First-principles data

compound, case, functional, remark, result
shorted metal-insulator-metal capacitor with TiN(110) electrodes and a wurtzite AlN(0001) dielectric, "8 cation planes thick, rock-salt TiN strained to fit the film, abrupt single-domain model", PBEsol on r2SCAN+rVV10 geometries, the same calculation in HSE06 missed its lab check; the electrode is strained by up to 6.0%, φBn at the interface where P points from the electrode into the film 3.05 eV; Φn (P pointing toward the interface) 1.67 eV; depth of the valence-band maximum below the electrode Fermi level (P away from the interface) 1.13 eV; hole injection barrier at the electrode to which the polarization points 2.51 eV
"amorphous Si₂₈B₆P₄O₇₅ (BPSG, 3 B : 2 P : 14 Si)", one Ne atom, transition-state theory on PBE0-D3(BJ) on r2SCAN+rVV10 geometries, "not checked against measurements; the glass is a bond-switching model; uncertain by an order of magnitude or more; a real film may be far more permeable; in some cells the top is approximate, as no saddle converged", "5-cell median of log₁₀ permeability at 25 °C in the dilute limit, with permeability in mol·m/(m²·s·Pa) -20.1; 5-cell median of log₁₀ permeability at 200 °C in the dilute limit, with permeability in mol·m/(m²·s·Pa) -17.6; 5-cell median of log₁₀ permeability at 400 °C in the dilute limit, with permeability in mol·m/(m²·s·Pa) -16.3; 5-cell median of log₁₀ permeability at 900 °C in the dilute limit, with permeability in mol·m/(m²·s·Pa) -15.1"
the transition state of the gas-phase protolysis CoCp2 + CH3OH → Co(CH3O)Cp + CpH, quartet path, ωB97X-D3(BJ), -, d(H–C) of the forming bond 1.29 angstrom; Mayer bond order between the bond-forming H and C atoms 0.59
anatase titanium(IV) oxide, "nearest-neighbor Al_Ti–V_O pair, charge +2, spin 1/2, about C1 symmetry, nucleus: Ti with 6 O at 1.82 to 2.11 Å, 2.11 Å from the atom with the most spin", r2SCAN on HSE06 geometries, the defect's images may have set the spin's place, CQ(⁴⁷Ti) 19.1 MHz; site spin magnetisation (Voronoi-cell integration) -0.021 electrons